Crystal  Case  Method  Remark  Nickel-oxygen distance in the activated complex (bond being broken) [Å]  Magnitude of the TS imaginary frequency with the slab atoms held fixed [cm^-1]  net adsorbate charge at the transition state from Bader analysis [e]  ZPE(TS) − ZPE(reactant state) [eV]
reaction Ni(dmap)2* → Ni(dmap)* + dmap* on Al/Ni-terminated NiAl(110) precovered with 1.2 dmap per nm²  1.64 nm² cell, dmap: 1-dimethylamino-2-propoxide  rev-vdW-DF2  the layer has a lower arrangement that the search missed; the search may have missed a lower arrangement of the layer; DFT didn't follow the whole path  2.06  16  -1.08  -0.05